First-principles data

formula  space group  system  method  remark  result
gas-phase oxidative addition Ir(acac)(cod) + HI → IrH(acac)(cod)I  -  acac: acetylacetonate, cod: 1,5-cyclooctadiene  ωB97X-D3(BJ)  -  Hirshfeld atomic charge q(Ir) in the product 0.27 e
(2×1)-reconstructed Si(100) surface with each dimer atom capped by a single H  -  band of the O-C stretch of CH3 bonded to O (mixed with the skeletal bend at Si bonded to C, two O and Si; 3 modes per cell) at the reacting site after the step Si-H* + Si(nPr)(OMe)3 → Si-Si(nPr)(OMe)2* + MeOH, cell area 1.2 nm²  DFT-PBEsol  not checked against measurements; the product may have lower forms  IR band intensity per simulation cell (electric field along the surface normal) 38 km/mol
initially bare Si0.5Ge0.5(100), with buckled dimers (p(2×2)), after adsorbing 8.2 Br per nm²  -  reaction 1/2 Br2(g) → Br(surface), 1.23 nm² cell  RPA@PBEsol//r²SCAN+rVV10  r2SCAN+rVV10 missed its lab check on metals; a rebuilt layer, which a real surface needn't reach; one random arrangement of the alloy  ΔE$_r$ averaged over coverage from 0 to this value -1.77 eV
*PF$_3$ → *PF$_2$ + *F over Ru(0001)  -  -  r²SCAN+rVV10//rev-vdW-DF2  not checked against measurements  reaction energy E$_{rxn}$, non-interacting separate adsorbates -0.09 eV
low-density non-crystalline InGaZnO$_4$ (mass density 4.75 g/cm³)  -  O atom (bonded to 1 In, 1 Ga and 1 Zn; 3.98 Å from the defect) at interstitial H (charge +1; as a hydroxyl; nearest metals Zn at 2.4 Å, In at 2.5 Å, Zn at 2.6 Å, Ga at 3.3 Å and Ga at 3.7 Å)  LAK on r²SCAN geometries  such values missed their lab check; a learned potential made the glass  ¹⁷O C_Q 3.19 MHz
a-In-Zn-O (cation ratio In:Zn = 1:5)  -  Zn atom (bonded to 5 O; to 4 O without the defect; 3.92 Å from the defect) at interstitial H (charge -1; as H on metal; nearest metals Zn at 1.6 Å, Zn at 1.9 Å, Zn at 2.4 Å, Zn at 2.4 Å and Zn at 2.9 Å)  HSE06 on r²SCAN geometries  such values missed their lab check; a learned potential made the glass; usually not the lowest form at this charge  ⁶⁷Zn quadrupole coupling C_Q (eQV_zz/h) -19.2 MHz
Ge–Ge bond rupture on HF$_2$⁻ attack in aqueous medium (germanium represented by the cluster GeHF$_2$–GeH$_3$)  -  with 3 extra explicit water molecules and 1 M etchant, via an associative route other than the lowest route identified  LC-ωPBE-D3(BJ)/SMD//B3LYP-D4  this method missed its lab check; rough, as a constrained structure stands in for a saddle; ωB97M-V's barriers for Ge and SiGe are far above those from measured etch rates  largest free energy barrier at 25 °C measured from the reactants or any preceding minimum 161.6 kJ mol⁻¹
Cl-decorated interface (6.7 Cl/nm²) between two C40 TaSi$_2$(0001) crystals  -  layers listed bottom to top, close-packed directions aligned  DFT (r2SCAN)  an idealized interface  average Bader charge of Cl atoms in the interlayer -0.65 e; shortest Cl-Si contact 2.79 Å; shortest Cl-Ta contact 2.41 Å
CH$_2$F$_2$ adsorbed on the α-cristobalite SiO$_2$ (101) surface with 2.4 OSiMe3 nm⁻² and 2.4 OH nm⁻²  -  0.61 intact molecules per nm²  r²SCAN+rVV10  one of several forms of this termination  d$_{min}$(H···F) for O-H···F hydrogen bonds donated by the surface 1.93 Å; largest C-F bond length change upon adsorption 0.017 Å; largest C-H bond length change upon adsorption -0.002 Å
Ir adatom on freestanding 1T-PtSe$_2$ (monolayer) with an isolated Pt vacancy  -  -  rev-vdW-DF2 on r²SCAN+rVV10 geometries  the same calculation in r2SCAN+rVV10 missed its lab check; the highest hop lies on one face, not in the crossing  transition-state energy relative to the isolated atom, for passage through the sheet -5.83 eV; energy at the through-sheet saddle point with respect to an adatom on the defect-free sheet -1.70 eV
5-layer stack of MoS2 in AbA CaC BcB CbC BaB stacking  -  stacking order: bottom → top, anions: uppercase  rev-vdW-DF2  not checked against measurements  a (fixed at the monolayer value) 3.163 Å; layer-layer binding energy per vdW interface 22.68 meV/Å^2; potential step (top vacuum minus bottom vacuum) 63.0 mV; out-of-plane 2D polarisation (positive upwards) 0.558 pC/m
gaseous W(PF3)⁻  -  anion of: (trifluorophosphine)tungsten  ωB97M-V//ωB97X-D3(BJ)  a ground state's spin is unsure  spin multiplicity of the ground state 2
bixbyite Y$_2$O$_3$  -  migration of the Ge interstitial, path: the lowest for long-range travel, charge 0  DFT (r2SCAN)  a rival form or path lies close; it may have changed its form; not checked against measurements  lowest migration barrier over all orientations under +2% biaxial strain in the (001) plane 0.656 eV
the gas-phase ion-pair formation e⁻ + RuF(NH2) → Ru(NH2)⁺ + F⁻ + e⁻  -  -  ωB97M-V//ωB97X-D3(BJ)  not checked against measurements  reaction threshold energy from thermochemistry at 0 K 8.90 eV
thermal ALD of RuAl on Al-terminated RuAl(100) from Ru(Me-amd)2(CO)2, then Al(C2H5)3  -  doses: 10 Pa for 2 s then 100 Pa for 10 s, with 5 s purges, Me-amd: N,N'-dimethylacetamidinate  a mean-field microkinetic model on rev-vdW-DF2 (worse than guessing on published processes)  this model missed its lab check; depends on steps whose barriers are unknown; growth from the precursor alone may be false; the precursor already loosens a ligand as it lands; the model has no sink for the precursor's carbon, so any that stays limits growth; no growth of RuAl, with solid Al2O3 favoured; that may be false, as this functional puts deposition too far uphill; not yet steady  net growth per cycle of aluminum at a deposition temperature of 100 °C 0.031 atoms/nm²; net growth per cycle of ruthenium at a deposition temperature of 100 °C 0.00 atoms/nm²
amorphous Ga$_2$O$_3$  -  Ga atom (with a share of the trapped electrons; neighbours O at 1.89, 1.92 and 2.08 Å; nearest metal Ga at 2.54 Å; 1.28 Å from the defect) at an O vacancy holding one H (charge -1; as H on metal; the missing O was bonded to 3 Ga; nearest metals Ga at 1.3 Å, Ga at 1.6 Å, Ga at 2.6 Å, Ga at 3.5 Å and Ga at 3.5 Å)  LAK ΔSCF on r²SCAN geometries  not checked against measurements; a learned potential made the glass; metals trap two of the electrons, and in HSE06 such forms are almost never as stable as charge +1; without the cell's charged background, about 0.2 eV higher per unit of positive charge  E$_B$(Ga 2p) − ⟨E$_B$(Ga 2p, defect-free film)⟩ -0.42 eV
[Fe(CN)$_3$(H$_2$O)$_3$]⁻(aq)  -  octahedral, quintet, ligand bound by 3 C; ligand, in any protonation state: cyanide  ωB97M-V/SMD//B3LYP-D4 with no outer waters  a species may have a lower form  IAO net charge q(Fe) 1.30 e; average IAO charge per CN ligand -0.84 e; average intrinsic atomic orbital (IAO) charge per coordinated water molecule 0.07 e; intrinsic atomic orbital (IAO) charge of the most positive hydrogen 0.427 e; spin population at the Fe center 3.75
interstitial Sr atom in OSG (SiCOH) with two methyl groups per three Si atoms  -  charge state +2, averaged over cells  PBEsol on r²SCAN geometries  not checked against measurements; the glass is a bond-switching model  barrier to diffuse 10 Å from its lowest-energy site 1.57 eV
β-Si$_3$N$_4$  -  Ge-on-Si substitution ($\mathrm{Ge_{Si}}$), charge -1, spin 1/2, about Cs symmetry, nucleus: Si with 4 N at 1.70 to 1.75 Å, 3.15 Å from the atom with the most spin  hybrid DFT (HSE06)  this charge is never the stable one  atomic spin population (Voronoi partitioning) 0.008 electrons; atomic s spin population ρ$_s$ (PAW sphere) 0.002 electrons; p contribution to the site's PAW-sphere spin magnetisation 0.003 electrons; d-orbital spin population in the atom's PAW sphere 0.001 electrons
amorphous In-Ga-Zn oxide (In:Ga:Zn = 4:2:3)  -  In atom (bonded to 6 O; 3.79 Å from the defect) at an O vacancy holding one H (charge -1; as H on metal; the missing O was bonded to 1 In, 1 Ga and 1 Zn; nearest metals Ga at 1.4 Å, In at 1.8 Å, Zn at 2.2 Å, In at 3.2 Å and Zn at 3.3 Å)  HSE06 on r²SCAN geometries  such values missed their lab check, which had only other elements; a learned potential made the glass; it may ionize in a larger cell; metals trap two of the electrons, and in HSE06 such forms are almost never as stable as charge +1  QCC C_Q for In-115 244 MHz
Al  Fm$\bar{3}$m  Si-O pair (Si on Al's site and interstitial O), pair at 1.88 Å in a cell of 108 lattice sites, no bridging host atoms, 3 Al in the first shell of O  DFT (r2SCAN)  -  nearest O–Al separation 1.89 Å
second intermediate in the aqueous cleavage of the Si-N bond of SiF3-NHSiH3 (a cluster model of silicon nitride) by F⁻  -  3 further explicit waters, etchant at 1 mol/L, associative path; at this point: adduct  B3LYP-D4/C-PCM  -  length of the Si–N bond to the leaving group 1.781 Å; new Si–O bond length 2.002 Å; angle between the newly bound group and the leaving group at the reaction center 88 deg
the reaction SiH3OC(CH3)(CHC(CH3)(O))* → acac* + SiH3* on Rh(211)  -  acac: acetylacetonate  RPBE//rev-vdW-DF2  the path may rise further; it probably has a faster way to split; only an estimate, as no saddle converged; further bonds break past the saddle  transition-state level on the energy profile, with the gas-phase reactant as zero -0.47 eV
Mo$_2$C  Pbcn  Ni-on-C substitution ($\mathrm{Ni_{C}}$), Δμ$_i$ ≤ 0 and vacancy E$_f$ ≥ 0 as the only bounds on the rich limits, no limits from other compounds  PBEsol on r²SCAN geometries  not checked against measurements  solution energy of Ni under Mo-rich conditions, relative to bulk Ni 3.33 eV; solution energy of Ni under C-rich conditions, relative to bulk Ni 3.94 eV
Ti$_2$AlC  P6$_3$/mmc  -  DFT (r2SCAN)  -  a-axis lattice constant 3.057 Å; c-axis length 13.713 Å
bare W(110)  -  reaction [C6H13S]* + MoCl5 → Cl* + [C6H13S]MoCl4 at a full inhibitor layer of hexanethiol (bound by HexSH → C6H13S* + ½ H2; 6.1 per nm²), less one molecule per cell,, 1.48 nm² cell  r²SCAN+rVV10  not checked against measurements; the reference layer relaxed to a lower form  energy of the separated products relative to the separated reactants 1.17 eV
gas-phase negative ion formation via e⁻ + BH$_2$(SiH$_3$) → BH(SiH$_3$) + H⁻  -  -  r²SCAN-D4//ωB97X-D3(BJ)  not checked against measurements  reaction threshold energy from thermochemistry at 0 K 3.43 eV
Ge(001)-(2×1)-H surface  -  reaction H* + H* → H2(g) (recombinative desorption; both atoms leave one Ge atom) with both atoms from the first of two neighbouring top atoms that aren't dimerised (GeH-H and SnH-H), 2.56 nm² surface cell  transition-state theory on r²SCAN+rVV10  this method missed its lab check on barriers  log₁₀ of the first-order rate constant for barrier crossing at 300 °C, in s⁻¹ -0.3; log₁₀ of the first-order rate constant for barrier crossing at 400 °C, in s⁻¹ 1.8; log₁₀ of the first-order rate constant for barrier crossing at 500 °C, in s⁻¹ 3.4
reaction Ti(CH3CH(CH2)CH3)(N(CH3)2)2Cl* → Ti(CH3C(CH2)CH3)(N(CH3)2)2Cl* + H* on Al-terminated Al3Ti(110)  -  -  r²SCAN+rVV10//rev-vdW-DF2  this method puts whole depositions too far uphill  reaction energy E$_{rxn}$, non-interacting separate adsorbates 0.37 eV
am-Al$_2$O$_3$ with a surface OH concentration of 7.2 per nm²  -  surface O atom (bonded to 3 Al; 2.8 Å below the surface's top heavy atom; O-Al 1.74 to 1.84 Å; one of 3 alike)  HSE06 ΔSCF on r²SCAN+rVV10 geometries  one small patch, and a learned potential made the glass; the surface is metastable, as it has a lower form  O 1s binding energy (referenced to the vacuum level, calibrated to one measured line) 535.93 eV; O 1s binding energy shift relative to the substrate peak -0.06 eV
the gas-phase dissociative ionization e⁻ + ZrCp(NMe2)3 → Zr(NMe2)3 + Cp⁺ + 2 e⁻  -  -  r²SCAN-D4//ωB97X-D3(BJ)  not checked against measurements  reaction threshold energy from thermochemistry at 0 K 12.07 eV
gas-phase dissociative ionization e⁻ + Ti(iPr)Cl3 → Ti(iPr)Cl2 + Cl⁺ + 2 e⁻  -  -  B2GP-PLYP-D3(BJ)//ωB97X-D3(BJ)  not checked against measurements  reaction threshold energy from thermochemistry at 0 K 17.34 eV